First-principles data

1. bilayer of GaSe-type GaInS2 (S-Ga-In-S from the bottom) on GaSe-type GaInS2 (S-In-Ga-S from the bottom) in AbbA AccA stacking, sites labeled bottom to top, uppercase for anions and lowercase for cations: rev-vdW-DF2 (remark: not checked against measurements) energy difference from the AbbA BaaB stacking 72.08 meV per unit cell, interlayer spacing d (between the facing atomic planes) 3.740 Å